DFT results

monoclinic Li₃PSe₃S [Cm, No. 8] by PBE => D_calc 2.946 g cm⁻³, mean NN distance 2.283 Å, lattice parameter a 8.290 Å, unit cell dimension b 8.322 Å, lattice parameter c 6.633 Å, ∠(a, c) of the conventional cell 127.8 °
HfSnGe3SiN8 [Pm] by PBE => D_calc 5.677 g cm⁻³, mean NN distance 1.850 Å, lattice parameter a 8.164 Å, unit cell dimension b 3.194 Å, lattice parameter c 8.257 Å, ∠(a, c) of the conventional cell 117.1 °
cubic FeAl₃Co₄ [Im-3m, No. 229] by PBE => D_calc 6.694 g cm⁻³, mean NN distance 2.467 Å, lattice parameter a 5.696 Å, average bond length from Fe to its 8 closest atoms 2.467 Å, average bond length from Al to its 8 closest atoms 2.467 Å
tetragonal ordered Sn₀.₅Si₀.₅C [P-4m2, No. 115] by PBE => D_calc 5.382 g cm⁻³, mean NN distance 1.996 Å, average bond length from Si to its 4 closest atoms 1.940 Å, average bond length from Sn to its 4 closest atoms 2.163 Å
monoclinic ordered In₀.₅Al₀.₂₅Ga₀.₂₅As₀.₅Sb₀.₅ [Pm, No. 6] by PBE => D_calc 5.006 g cm⁻³, mean NN distance 2.586 Å, average bond length from Ga to its 4 closest atoms 2.640 Å, average bond length from Al to its 4 closest atoms 2.639 Å
monoclinic ordered YTa₀.₅Nb₀.₅O₄ [C2, No. 5] by PBE => D_calc 6.391 g cm⁻³, mean NN distance 1.968 Å, lattice parameter a 7.069 Å, unit cell dimension b 11.08 Å, lattice parameter c 5.106 Å, ∠(a, c) of the conventional cell 131.1 °
Ga4As3N [P-43m] by PBEsol => D_calc 5.548 g cm⁻³, mean NN distance 2.199 Å, lattice parameter a 5.371 Å, average bond length from As to its 4 closest atoms 2.426 Å, average bond length from N to its 4 closest atoms 2.062 Å
orthorhombic AgAu₂Pd₃ [Amm2, No. 38] by PBEsol => D_calc 14.48 g cm⁻³, mean NN distance 2.786 Å, lattice parameter a 4.640 Å, unit cell dimension b 2.786 Å, lattice parameter c 14.57 Å, average bond length from Pd to its 12 closest atoms 2.810 Å
cubic ordered SnTe₀.₂₅S₀.₇₅ [Pm-3m, No. 221] by r²SCAN => D_calc 5.446 g cm⁻³, mean NN distance 2.986 Å, lattice parameter a 5.972 Å, average bond length from Te to its 6 closest atoms 2.986 Å, average bond length from S to its 6 closest atoms 2.986 Å
monoclinic AgNaGeS₃ [P2₁, No. 4] by r²SCAN => D_calc 3.507 g cm⁻³, mean NN distance 2.337 Å, lattice parameter a 7.181 Å, unit cell dimension b 6.243 Å, lattice parameter c 7.217 Å, ∠(a, c) of the conventional cell 118.7 °
triclinic ordered Si₁.₅Ge₀.₅N₂O [P1, No. 1] by PBE => D_calc 3.215 g cm⁻³, mean NN distance 1.692 Å, lattice parameter a 4.963 Å, unit cell dimension b 5.333 Å, lattice parameter c 5.345 Å, average bond length from Si to its 4 closest atoms 1.716 Å
CdTe by PBEsol => D_calc 5.825 g cm⁻³, mean NN distance 2.811 Å, average bond length from Cd to its 4 closest atoms 2.811 Å [measured: density 5.849 g/cm³]